Relaxed structures from a DFT study of an Al vacancy near the interface of Si3N4 on the polar faces of Al0.25Ga0.75N

They can include metastable forms and reference structures, such as a clean host or a free molecule. Learned potentials proposed many of the starting structures, and made any amorphous part.

A periodic cell (Al19Ga55H21N146Si50, charge -3), relaxed in r2SCAN:
291
Lattice="11.4786 0 0 -0.4415 11.4701 0 -0.3003 -0.2072 23.7841" pbc="T T T"
H 7.248 10.336 0.009
N 10.205 1.203 0.465
N 0.049 6.635 0.532
N 9.179 4.412 0.673
N 6.994 1.983 0.765
N 3.837 2.717 0.829
N 0.756 3.525 0.834
N 6.099 5.029 0.763
N 2.133 8.905 0.829
N 10.571 9.686 0.804
N 4.31 11.085 0.773
N 1.643 0.421 0.906
N 3.111 5.81 0.908
N 8.311 7.375 0.907
N 5.25 8.047 0.894
N 7.47 10.43 0.989
Ga 8.742 2.504 1.25
Ga 10.149 7.864 1.333
Al 9.254 10.97 1.303
Ga 6.54 0.286 1.436
Ga 3.357 0.897 1.447
Al 0.417 1.678 1.358
Ga 5.693 3.189 1.406
Ga 10.958 4.876 1.402
Ga 7.844 5.578 1.448
Al 4.767 6.274 1.443
Ga 1.803 7.053 1.371
Al 0.848 10.2 1.411
Ga 2.592 4.107 1.458
Ga 6.994 8.638 1.535
Ga 3.909 9.337 1.497
N 8.797 2.527 3.236
N 9.233 10.945 3.204
N 0.372 1.758 3.259
N 10.97 4.858 3.3
N 1.745 7.117 3.349
N 10.113 7.849 3.277
N 0.873 10.09 3.308
N 6.531 0.215 3.369
N 3.494 0.961 3.376
N 5.667 3.327 3.351
N 2.59 4.067 3.391
N 7.833 5.555 3.36
N 4.83 6.336 3.353
N 6.957 8.619 3.433
N 3.909 9.33 3.408
Ga 10.107 1.247 3.941
Ga 7.007 2.022 3.945
Al 3.049 5.839 3.937
Ga 10.557 9.662 3.933
Ga 1.696 0.454 3.974
Ga 3.904 2.753 4.015
Ga 0.814 3.526 3.971
Ga 9.213 4.293 3.964
Al 6.094 5.066 3.974
Ga -0.022 6.62 4.002
Ga 8.345 7.353 3.985
Al 5.226 8.086 4.012
Al 2.144 8.865 3.997
Ga 7.468 10.441 3.972
Ga 4.342 11.159 4.063
N 6.118 5.058 5.846
N 3.012 5.861 5.841
N 1.701 0.474 5.913
N 10.091 1.235 5.862
N 6.997 1.97 5.891
N 3.896 2.753 5.94
N 0.784 3.574 5.891
N 9.263 4.311 5.898
N -0.019 6.58 5.936
N 8.348 7.37 5.905
N 5.21 8.134 5.878
N 2.185 8.852 5.868
N 10.535 9.666 5.853
N 7.435 10.46 5.905
N 4.372 11.139 5.996
Al 6.563 0.221 6.528
Ga 8.778 2.501 6.538
Ga 5.676 3.271 6.537
Ga 2.568 4.064 6.527
Al 10.999 4.818 6.544
Ga 7.886 5.569 6.51
Ga 4.784 6.33 6.529
Al 1.735 7.117 6.512
Ga 6.989 8.653 6.514
Al 3.897 9.365 6.518
Ga 0.383 1.755 6.612
Ga 10.129 7.904 6.558
Ga 0.84 10.154 6.612
Ga 9.232 10.932 6.552
Ga 3.423 0.97 6.705
N 6.617 0.212 8.409
N 10.991 4.857 8.425
N 7.84 5.575 8.435
N 1.756 7.077 8.389
N 3.944 9.306 8.39
N 0.272 1.872 8.456
N 8.723 2.525 8.462
N 5.679 3.346 8.472
N 2.622 4.029 8.467
N 4.843 6.328 8.477
N 10.084 7.926 8.483
N 6.954 8.633 8.45
N 0.829 10.013 8.461
N 9.237 10.932 8.49
N 3.657 1.071 8.601
Ga 9.219 4.318 9.025
Ga -0.031 6.648 9.027
Ga 8.328 7.372 9.026
Al 5.231 8.099 9.037
Ga 4.388 11.103 8.986
Ga 10.129 1.266 9.11
Ga 6.971 2.008 9.091
Al 3.95 2.825 9.056
Ga 0.843 3.5 9.125
Al 6.132 5.063 9.058
Ga 3.025 5.816 9.099
Ga 2.145 8.889 9.115
Ga 7.477 10.416 9.082
Ga 10.629 9.752 9.191
Ga 3.295 0.918 10.918
N 6.124 5.017 10.945
N 8.336 7.389 10.94
N 5.21 8.101 10.928
N 4.265 11.032 10.935
N 3.897 2.794 10.962
N 9.187 4.321 10.958
N 2.968 5.84 11.049
N -0.017 6.66 10.961
N 7.424 10.42 11.04
N 10.046 1.31 11.062
N 7.014 1.982 11.066
N 0.816 3.514 11.137
N 2.179 8.813 11.104
N 10.549 9.761 11.223
N 1.641 0.486 11.527
Ga 10.971 4.875 11.509
Ga 6.429 0.167 11.581
Al 8.766 2.58 11.578
Ga 7.854 5.626 11.582
Ga 4.78 6.284 11.561
Ga 10.1 7.923 11.597
Ga 6.981 8.616 11.57
Al 3.918 9.29 11.605
Al 0.329 1.73 11.707
Ga 5.649 3.232 11.656
Al 1.676 7.079 11.678
Ga 9.13 11.038 11.733
Ga 2.599 4.036 11.781
Ga 0.945 10.152 11.888
H -0.032 1.749 13.28
N 8.888 2.959 13.394
N 5.625 11.349 13.401
N 10.783 5.196 13.455
N 8.069 5.782 13.506
N 4.98 6.148 13.465
N 9.997 7.816 13.505
N 6.982 8.293 13.467
H 4.074 1.349 13.59
N 1.406 7.116 13.565
N 4.05 8.7 13.581
N 5.615 3.261 13.681
N 2.961 4.264 13.668
N 8.985 0.007 13.816
H 6.583 3.488 13.918
H -0.023 4.529 13.858
Si 9.133 4.566 13.93
H 4.244 9.648 13.947
N 1.563 9.773 13.88
Si 8.397 7.421 14.003
Si 5.481 7.642 14.046
Si -0.211 6.832 14.109
Si 4.579 4.662 14.189
Si 5.38 1.248 14.312
H 0.403 2.676 14.27
Si 2.383 8.32 14.335
H 9.286 10.982 14.347
Si 6.909 11.191 14.483
Si 8.762 1.722 14.559
N 0.549 3.38 15.029
N 7.163 1.377 15.089
Si 2.179 3.876 15.119
Si 0.899 10.591 15.13
N 1.51 0.799 15.385
N 9.199 4.335 15.606
N 10.666 10.636 15.551
N 3.36 2.717 15.739
N 8.469 7.861 15.722
N 4.615 0.387 15.828
N 10.048 1.837 15.776
N 5.69 7.649 15.769
N 6.58 10.177 15.81
N 4.71 4.825 15.944
N -0.377 6.789 15.877
Si 10.602 3.451 16.021
N 2.808 8.032 16.04
Si -0.128 0.812 16.108
Si 3.015 1.148 16.16
H 9.065 5.143 16.197
N 1.956 5.234 16.267
Si 7.034 8.592 16.293
Si 9.813 7.59 16.747
Si 4.547 3.328 16.824
Si 4.376 7.912 16.767
N 1.29 10.038 16.797
Si 5.248 10.841 16.788
H 6.374 1.997 16.857
Si 0.503 5.74 17.002
Si 3.456 5.375 17.053
Si -0.365 10.212 17.167
N 4.258 9.539 17.441
N 11.058 4.202 17.473
Si 2.515 9.156 17.461
N 5.708 2.342 17.563
H 6.81 6.048 17.697
N 2.573 1.344 17.81
N 10.31 8.918 17.806
N -0.166 0.328 17.865
N 9.399 6.442 17.948
N 6.869 0.109 18.044
N 4.067 6.678 17.966
N 7.096 8.756 18.018
N 3.518 3.994 18.069
H 1.99 0.624 18.205
H 8.771 2.131 18.448
N 0.61 6.734 18.451
Si 7.93 5.995 18.646
Si 7.379 10.349 18.738
Si 2.668 2.732 18.789
Si 10.057 3.882 18.905
Si 5.938 1.273 18.99
N 9.623 2.203 19.001
N 8.351 4.43 19.195
Si 10.569 6.508 19.225
N 2.108 8.836 19.21
Si 10.355 0.685 19.279
N 8.981 10.663 19.381
Si 10.117 9.293 19.503
Si 6.502 8.12 19.574
Si 4.275 6.27 19.677
N 4.982 -0.054 19.812
N 1.285 3.026 19.819
Si 1.607 7.259 19.8
N 10.92 4.973 19.938
N 3.781 2.315 20.008
N 5.429 4.904 20.029
N 2.565 5.851 20.141
N 7.502 6.859 20.107
N 4.898 7.916 20.139
N 6.39 2.48 20.22
N 9.909 7.767 20.179
N 6.639 9.749 20.178
Si 7.107 4.045 20.29
N 2.142 0.311 20.38
Si 1.722 10.056 20.444
Si 1.117 4.648 20.468
N -0.025 9.885 20.469
Si 4.89 3.37 20.609
Si 3.775 0.748 20.65
Si 4.786 9.741 20.656
Si 1.128 1.597 20.907
N 10.988 0.936 21.001
H -0.384 10.706 20.974
Si 8.699 7.371 21.323
N 0.711 7.365 21.425
H 0.172 8.231 21.383
N 3.145 9.875 21.537
Si 7.265 10.094 21.772
N 8.37 0.283 22.018
N 7.354 4.315 22.031
N 0.772 4.828 22.182
N 9.548 6.028 22.216
N 8.212 8.746 22.172
N 4.078 0.943 22.33
N 4.516 3.647 22.269
N 5.536 10.152 22.262
H 7.572 0.817 22.385
Si 9.812 1.257 22.38
N 1.672 2.301 22.39
N 10.112 3.037 22.375
H 5.486 6.137 22.39
Si -0.159 6.242 22.507
Si 8.962 4.404 22.688
Si 5.773 4.747 22.798
Si 4.055 10.832 22.814
Si 3.428 2.413 22.897
Si 0.375 3.35 22.9
H 1.91 8.679 23.592
H 10.225 9.453 23.564
H 7.955 7.324 23.68
H 4.976 7.901 23.658

A periodic cell (Al19Ga55H21N146Si50, charge -1), relaxed in r2SCAN:
291
Lattice="11.4786 0 0 -0.4415 11.4701 0 -0.3003 -0.2072 23.7841" pbc="T T T"
H 7.295 10.364 0.017
N 10.203 1.207 0.483
N 0.045 6.636 0.534
N 9.179 4.412 0.68
N 6.995 1.99 0.791
N 3.832 2.718 0.837
N 0.753 3.524 0.843
N 6.091 5.032 0.757
N 2.126 8.914 0.843
N 10.57 9.697 0.826
N 4.305 11.091 0.778
N 1.639 0.43 0.933
N 3.101 5.806 0.94
N 8.308 7.381 0.903
N 5.243 8.054 0.895
N 7.476 10.44 1.007
Ga 8.749 2.503 1.255
Ga 10.145 7.87 1.324
Al 9.258 10.984 1.328
Ga 6.534 0.287 1.432
Al 0.412 1.684 1.375
Ga 5.687 3.197 1.402
Ga 10.959 4.878 1.407
Ga 7.839 5.583 1.433
Al 4.765 6.279 1.436
Ga 1.796 7.06 1.367
Al 0.846 10.209 1.43
Ga 3.354 0.901 1.459
Ga 2.581 4.1 1.471
Ga 6.99 8.644 1.524
Ga 3.905 9.344 1.5
N 9.238 10.964 3.239
N 0.374 1.763 3.292
N 8.806 2.524 3.26
N 10.978 4.856 3.318
N 10.112 7.859 3.276
N 0.873 10.109 3.336
N 6.523 0.218 3.374
N 3.485 0.965 3.402
N 5.66 3.334 3.356
N 2.579 4.065 3.421
N 7.831 5.563 3.352
N 4.831 6.346 3.352
N 1.743 7.132 3.354
N 6.957 8.627 3.428
N 3.906 9.341 3.419
Ga 7.004 2.028 3.922
Ga 9.207 4.305 3.946
Al 3.048 5.85 3.916
Ga 10.559 9.666 3.935
Ga 1.691 0.467 4.004
Ga 10.121 1.26 3.983
Ga 3.906 2.756 4.019
Ga 0.808 3.518 4.007
Al 6.093 5.076 3.961
Ga -0.022 6.632 3.986
Ga 8.342 7.361 3.967
Al 5.227 8.095 4.001
Al 2.143 8.876 4
Ga 7.464 10.447 3.959
Ga 4.34 11.165 4.065
N 6.118 5.07 5.838
N 3.012 5.874 5.83
N 10.127 1.257 5.944
N 6.998 1.979 5.879
N 9.256 4.329 5.888
N -0.018 6.591 5.927
N 8.348 7.383 5.896
N 5.21 8.145 5.872
N 2.181 8.868 5.88
N 10.546 9.674 5.865
N 7.436 10.469 5.899
N 1.7 0.492 5.981
N 3.901 2.751 5.961
N 0.775 3.548 5.97
N 4.371 11.154 6.018
Al 6.573 0.233 6.511
Ga 8.762 2.531 6.5
Ga 5.687 3.286 6.516
Ga 2.585 4.085 6.499
Al 10.983 4.845 6.509
Ga 7.881 5.588 6.491
Ga 4.786 6.343 6.509
Al 1.735 7.126 6.496
Ga 10.124 7.909 6.539
Ga 6.988 8.661 6.497
Al 3.899 9.369 6.508
Ga 9.226 10.923 6.533
Ga 0.843 10.153 6.63
Ga 3.439 0.975 6.718
Ga 0.411 1.738 6.741
N 6.629 0.23 8.399
N 8.696 2.566 8.431
N 2.637 4.069 8.443
N 10.964 4.898 8.39
N 7.84 5.595 8.422
N 1.752 7.101 8.38
N 6.953 8.641 8.439
N 3.944 9.308 8.384
N 5.683 3.364 8.457
N 4.849 6.341 8.464
N 10.084 7.947 8.472
N 0.838 10.08 8.504
N 9.225 10.923 8.477
N 3.652 1.081 8.667
N 0.292 1.865 8.743
Ga 9.955 1.259 9.041
Al 3.965 2.877 9.039
Ga 0.851 3.693 9.048
Ga 9.202 4.351 9.018
Al 6.138 5.081 9.047
Ga -0.033 6.687 9.017
Ga 8.327 7.387 9.015
Al 5.237 8.102 9.028
Ga 4.429 11.083 8.957
Ga 6.951 2.027 9.087
Ga 3.044 5.86 9.086
Ga 2.147 8.906 9.106
Ga 7.466 10.406 9.079
Ga 10.623 9.746 9.18
Al 0.404 1.711 10.732
Ga 3.404 0.933 10.767
N 3.914 2.812 10.948
N 9.204 4.323 10.942
N 6.137 5.022 10.934
N -0.008 6.665 10.947
N 8.348 7.397 10.927
N 5.22 8.104 10.917
N 4.291 11.022 10.916
N 10.069 1.293 11.029
N 2.98 5.854 11.034
N 7.442 10.422 11.035
N 7.04 1.989 11.059
N 0.843 3.537 11.065
N 2.19 8.827 11.099
N 10.573 9.777 11.228
Ga 10.98 4.877 11.503
Ga 6.455 0.172 11.58
N 1.669 0.552 11.573
Al 8.803 2.584 11.569
Ga 7.864 5.632 11.577
Ga 4.795 6.289 11.557
Ga 10.103 7.918 11.596
Ga 6.99 8.616 11.57
Al 3.938 9.287 11.608
Ga 5.674 3.244 11.658
Al 1.685 7.079 11.671
Ga 2.612 4.053 11.764
Ga 9.139 11.037 11.755
Ga 0.932 10.067 11.925
H 1.824 0.921 12.519
N 8.966 2.94 13.376
N 10.803 5.201 13.438
N 5.626 11.346 13.386
N 8.084 5.773 13.493
N 4.983 6.146 13.455
N 1.405 7.139 13.549
N 9.999 7.819 13.496
N 6.985 8.284 13.456
H 4.07 1.338 13.551
N 2.961 4.263 13.643
N 4.054 8.707 13.569
N 5.614 3.253 13.673
N 9 -0.002 13.798
H -0.007 4.531 13.846
H 6.576 3.477 13.935
Si 9.156 4.563 13.916
H 4.257 9.65 13.945
N 1.56 9.8 13.851
Si 8.399 7.417 14.003
Si 5.485 7.639 14.044
Si -0.207 6.838 14.107
Si 4.579 4.662 14.181
Si 5.372 1.242 14.301
H 0.456 2.614 14.316
Si 2.393 8.327 14.326
H 9.282 10.964 14.35
Si 6.911 11.187 14.473
Si 8.766 1.72 14.551
N 0.55 3.373 14.982
N 7.171 1.378 15.063
Si 2.186 3.883 15.101
Si 0.883 10.581 15.131
N 1.484 0.802 15.325
N 9.203 4.319 15.587
N 10.658 10.617 15.554
N 10.065 1.823 15.747
N 3.351 2.711 15.712
N 8.466 7.856 15.716
N 4.609 0.384 15.801
N 5.687 7.649 15.761
N 6.581 10.176 15.796
N 4.696 4.818 15.929
N -0.382 6.785 15.866
Si 10.603 3.441 16.01
N 2.802 8.041 16.022
Si -0.143 0.787 16.133
Si 3.002 1.144 16.136
H 9.048 5.114 16.191
N 1.944 5.233 16.237
Si 7.033 8.591 16.292
Si 9.806 7.579 16.747
Si 4.533 3.321 16.815
Si 4.371 7.91 16.759
N 1.295 10.046 16.778
Si 5.248 10.843 16.782
H 6.372 2.003 16.863
Si 3.442 5.372 17.042
Si 0.498 5.738 16.996
Si -0.364 10.191 17.174
N 4.253 9.54 17.424
N 11.067 4.189 17.455
Si 2.516 9.158 17.461
N 5.689 2.335 17.555
H 6.808 6.04 17.688
N 2.548 1.343 17.779
N 10.31 8.902 17.808
N -0.168 0.311 17.864
N 9.398 6.425 17.939
N 6.855 0.107 18.036
N 3.495 3.986 18.046
N 4.05 6.676 17.952
N 7.09 8.755 18.012
H 2.018 0.601 18.209
N 0.607 6.727 18.44
H 8.737 2.125 18.5
Si 7.926 5.984 18.643
Si 7.368 10.348 18.737
Si 2.658 2.722 18.779
Si 10.055 3.873 18.898
Si 5.917 1.268 18.991
N 9.629 2.195 18.986
N 8.349 4.419 19.189
Si 10.566 6.499 19.221
N 2.098 8.836 19.198
Si 10.35 0.675 19.287
N 8.974 10.657 19.374
Si 10.108 9.283 19.507
Si 6.497 8.114 19.571
Si 4.269 6.264 19.671
N 4.973 -0.069 19.808
N 1.287 3.016 19.82
Si 1.603 7.253 19.794
N 10.923 4.963 19.926
N 3.794 2.296 19.975
N 5.422 4.894 20.016
N 2.561 5.844 20.132
N 7.496 6.85 20.1
N 4.89 7.91 20.127
N 6.389 2.47 20.217
N 9.901 7.755 20.174
N 6.634 9.743 20.176
Si 7.105 4.035 20.288
N 2.136 0.308 20.369
Si 1.714 10.052 20.443
Si 1.118 4.641 20.468
N -0.033 9.879 20.465
Si 3.77 0.738 20.648
Si 4.885 3.361 20.602
Si 4.778 9.732 20.657
Si 1.123 1.59 20.91
N 10.983 0.929 21.003
H -0.392 10.696 20.976
Si 8.692 7.36 21.322
N 0.705 7.358 21.415
H 0.165 8.223 21.374
N 3.136 9.87 21.536
Si 7.258 10.083 21.774
N 8.369 0.273 22.025
N 7.348 4.309 22.029
N 0.768 4.821 22.182
N 9.546 6.02 22.215
N 8.205 8.735 22.173
N 4.07 0.94 22.327
N 4.506 3.64 22.262
N 5.528 10.144 22.263
H 7.566 0.814 22.368
Si 9.808 1.252 22.385
N 1.666 2.293 22.395
N 10.108 3.03 22.382
H 5.474 6.133 22.381
Si -0.163 6.236 22.502
Si 8.958 4.397 22.689
Si 5.764 4.744 22.789
Si 4.048 10.829 22.813
Si 3.42 2.409 22.9
Si 0.37 3.344 22.904
H 1.899 8.7 23.605
H 10.231 9.478 23.585
H 7.954 7.337 23.677
H 4.966 7.914 23.658

A periodic cell (Al19Ga55H21N146Si50, charge -1), relaxed in r2SCAN:
291
Lattice="11.4786 0 0 -0.4415 11.4701 0 -0.3003 -0.2072 23.7841" pbc="T T T"
H 7.303 10.345 0.011
N 10.194 1.207 0.475
N 0.038 6.636 0.528
N 9.171 4.413 0.676
N 6.084 5.033 0.749
N 6.99 1.99 0.766
N 3.826 2.721 0.826
N 0.745 3.525 0.832
N 2.118 8.913 0.829
N 10.559 9.696 0.819
N 4.298 11.091 0.767
N 1.628 0.43 0.918
N 3.096 5.812 0.922
N 8.3 7.382 0.903
N 5.24 8.052 0.89
N 7.471 10.436 1
Ga 8.737 2.503 1.255
Ga 10.137 7.87 1.324
Al 9.25 10.983 1.329
Ga 6.532 0.289 1.42
Ga 3.345 0.901 1.446
Al 0.403 1.685 1.367
Ga 5.686 3.195 1.392
Ga 10.951 4.877 1.405
Ga 7.83 5.584 1.434
Al 4.757 6.279 1.435
Ga 1.791 7.061 1.365
Al 0.838 10.208 1.419
Ga 2.573 4.108 1.458
Ga 6.982 8.644 1.53
Ga 3.897 9.34 1.487
N 9.228 10.965 3.238
N 0.361 1.767 3.278
N 8.793 2.523 3.259
N 5.66 3.336 3.339
N 10.967 4.855 3.315
N 10.102 7.859 3.274
N 0.864 10.104 3.321
N 6.521 0.222 3.357
N 3.479 0.967 3.381
N 2.565 4.073 3.401
N 7.821 5.564 3.351
N 4.821 6.345 3.352
N 1.735 7.132 3.35
N 6.945 8.63 3.434
N 3.896 9.335 3.401
Ga 6.989 2.026 3.933
Ga 9.197 4.304 3.945
Al 3.038 5.849 3.92
Ga 10.551 9.668 3.933
Ga 1.68 0.466 3.981
Ga 10.113 1.261 3.981
Ga 3.899 2.767 3.987
Ga 0.803 3.518 4.003
Al 6.082 5.073 3.965
Ga -0.031 6.631 3.984
Ga 8.331 7.362 3.968
Al 5.212 8.097 4.005
Al 2.137 8.878 3.996
Ga 7.45 10.453 3.967
Ga 4.337 11.159 4.04
N 6.105 5.066 5.845
N 3 5.874 5.834
N 1.688 0.488 5.94
N 10.12 1.258 5.942
N 6.978 1.975 5.893
N 3.895 2.777 5.906
N 9.246 4.326 5.887
N -0.027 6.591 5.924
N 8.335 7.382 5.897
N 5.193 8.15 5.88
N 2.175 8.87 5.878
N 10.533 9.674 5.861
N 7.418 10.476 5.909
N 0.771 3.548 5.967
N 4.371 11.14 5.969
Al 6.536 0.228 6.538
Ga 8.748 2.526 6.499
Ga 5.656 3.28 6.536
Ga 2.587 4.077 6.505
Al 10.975 4.841 6.504
Ga 7.868 5.585 6.489
Ga 4.775 6.346 6.51
Al 1.727 7.129 6.494
Ga 10.114 7.909 6.533
Ga 6.974 8.664 6.496
Al 3.889 9.389 6.524
Ga 9.213 10.926 6.531
Ga 3.454 0.987 6.639
Ga 0.838 10.163 6.618
Ga 0.419 1.729 6.729
N 6.563 0.22 8.438
N 8.684 2.56 8.433
N 10.954 4.894 8.386
N 7.824 5.587 8.422
N 1.744 7.1 8.38
N 6.94 8.641 8.44
N 3.926 9.349 8.414
N 3.603 1.095 8.497
N 5.641 3.354 8.488
N 2.638 4.056 8.459
N 4.839 6.354 8.469
N 10.068 7.939 8.468
N 0.811 10.069 8.49
N 9.202 10.924 8.478
N 0.29 1.858 8.736
Ga 9.956 1.26 9.038
Ga 0.845 3.688 9.033
Ga 9.191 4.347 9.009
Al 6.115 5.075 9.04
Ga -0.041 6.684 9.007
Ga 8.31 7.384 9.005
Al 5.217 8.126 9.024
Ga 4.266 11.178 9.034
Ga 6.929 2.02 9.075
Al 3.907 2.774 9.077
Ga 3.038 5.852 9.075
Ga 2.133 8.915 9.098
Ga 7.429 10.415 9.066
Ga 10.602 9.74 9.162
Al 0.458 1.692 10.711
N 9.207 4.321 10.938
N 6.142 5.033 10.936
N -0.01 6.663 10.941
N 8.347 7.397 10.922
N 5.216 8.114 10.92
N 10.1 1.292 11.028
N 3.923 2.797 11.01
N 2.981 5.865 11.03
N 7.452 10.416 11.033
N 4.257 11.065 11.008
N 7.056 1.991 11.059
N 0.852 3.535 11.057
N 2.182 8.833 11.1
N 10.577 9.773 11.221
Ga 10.984 4.871 11.489
Ga 4.793 6.296 11.547
Ga 6.489 0.167 11.563
Ga 3.56 1.009 11.637
Al 8.825 2.579 11.558
Ga 5.706 3.264 11.629
Ga 7.875 5.634 11.567
Ga 10.103 7.915 11.585
Ga 6.99 8.612 11.562
Al 3.929 9.285 11.611
N 1.647 0.575 11.745
Al 1.679 7.084 11.661
Ga 9.155 11.036 11.729
Ga 2.604 4.079 11.753
Ga 0.929 10.066 11.926
H 1.457 0.872 12.711
H 4.046 1.247 13.349
N 6.096 -0.074 13.385
N 8.969 2.937 13.37
N 10.799 5.199 13.429
N 4.998 6.121 13.449
N 8.082 5.77 13.488
N 1.402 7.13 13.545
N 9.997 7.818 13.489
N 6.981 8.279 13.451
N 2.951 4.267 13.638
N 4.054 8.688 13.571
N 5.59 3.183 13.697
N 9.012 0.001 13.799
H -0.01 4.532 13.836
Si 9.156 4.562 13.908
N 1.565 9.787 13.859
H 6.551 3.412 13.964
Si 8.399 7.414 13.996
Si 5.488 7.621 14.039
H 4.254 9.624 13.963
Si -0.212 6.835 14.099
Si 4.561 4.654 14.183
Si 5.475 1.29 14.318
H 0.444 2.624 14.306
Si 2.387 8.314 14.327
H 9.298 10.965 14.346
Si 8.789 1.72 14.547
Si 6.936 11.185 14.47
N 0.544 3.375 14.979
N 7.197 1.383 15.082
Si 2.173 3.894 15.095
Si 0.881 10.569 15.131
N 1.482 0.797 15.306
N 9.198 4.316 15.581
N 10.657 10.616 15.552
N 4.614 0.416 15.742
N 10.072 1.825 15.747
N 3.347 2.714 15.683
N 8.463 7.856 15.709
N 5.684 7.646 15.756
N 6.58 10.174 15.781
N 4.692 4.817 15.925
N -0.387 6.786 15.859
Si 10.6 3.445 16.009
N 2.795 8.031 16.023
Si -0.141 0.785 16.13
Si 2.994 1.152 16.111
H 9.039 5.112 16.184
N 1.939 5.238 16.232
Si 7.031 8.587 16.285
Si 9.803 7.579 16.742
Si 4.521 3.321 16.808
Si 4.368 7.914 16.751
N 1.291 10.049 16.778
Si 5.249 10.855 16.756
H 6.381 2.021 16.872
Si 3.437 5.378 17.038
Si 0.492 5.742 16.993
Si -0.369 10.193 17.174
N 4.243 9.559 17.392
N 5.675 2.336 17.547
N 11.065 4.193 17.451
Si 2.509 9.157 17.457
H 6.806 6.04 17.678
N 2.553 1.342 17.757
N 10.303 8.902 17.802
N -0.167 0.314 17.859
N 9.394 6.426 17.934
N 4.051 6.68 17.946
N 6.843 0.112 18.019
N 3.481 3.984 18.03
N 7.081 8.759 18.002
H 2.036 0.593 18.191
N 0.602 6.731 18.434
H 8.723 2.13 18.513
Si 7.921 5.985 18.637
Si 7.359 10.353 18.726
Si 2.653 2.718 18.77
Si 10.05 3.876 18.893
Si 5.902 1.269 18.987
N 9.627 2.198 18.974
N 8.344 4.42 19.182
Si 10.562 6.501 19.218
N 2.098 8.836 19.19
Si 10.345 0.679 19.282
N 8.966 10.662 19.36
Si 10.098 9.285 19.501
Si 6.493 8.118 19.565
Si 4.267 6.266 19.667
N 4.964 -0.072 19.797
N 1.285 3.016 19.81
Si 1.599 7.254 19.79
N 10.92 4.964 19.919
N 3.8 2.291 19.953
N 5.417 4.893 20.002
N 2.558 5.845 20.122
N 7.491 6.853 20.091
N 4.885 7.914 20.117
N 6.387 2.47 20.207
N 9.894 7.757 20.169
N 6.628 9.748 20.166
Si 7.101 4.036 20.283
N 2.13 0.311 20.353
Si 1.709 10.054 20.434
Si 1.114 4.641 20.462
N -0.038 9.881 20.452
Si 3.763 0.736 20.64
Si 4.881 3.361 20.592
Si 4.772 9.734 20.65
Si 1.116 1.59 20.903
N 10.976 0.929 20.995
H -0.396 10.698 20.965
Si 8.686 7.361 21.317
N 0.7 7.358 21.406
H 0.16 8.223 21.366
N 3.129 9.874 21.526
Si 7.25 10.088 21.766
N 8.361 0.276 22.016
N 7.341 4.312 22.021
N 4.498 3.642 22.248
N 0.763 4.822 22.173
N 9.539 6.021 22.207
N 8.197 8.739 22.161
N 4.063 0.943 22.316
N 5.52 10.147 22.252
H 7.561 0.814 22.373
Si 9.799 1.253 22.385
N 1.66 2.295 22.384
N 10.1 3.031 22.373
H 5.47 6.135 22.369
Si -0.169 6.237 22.5
Si 8.95 4.398 22.686
Si 5.756 4.746 22.783
Si 4.042 10.832 22.807
Si 3.414 2.412 22.893
Si 0.362 3.346 22.896
H 1.889 8.693 23.592
H 10.214 9.477 23.579
H 7.943 7.336 23.677
H 4.969 7.906 23.653
